Q: What does r²SCAN+rVV10 give for a surface Ru atom (bonded to 6 Al and 4 Ru, and to C and O of the adsorbate; level with the adsorbate-free surface's top heavy atom) beside intact adsorbed acetone on clean (110) surface of RuAl (adsorbed at a surface density of 1.00 × 10¹⁴ per cm²)?
A: The shortest Ru–Al bond length is 2.54 angstrom, the Ru-Al bond length (max) is 2.69 angstrom, the minimum Ru–Ru bond length is 2.88 angstrom, the length of the longest ruthenium–ruthenium bond is 3.00 angstrom, the ruthenium–carbon bond distance to the adsorbate is 2.10 angstrom and the ruthenium–oxygen bond distance to the adsorbate is 2.17 angstrom.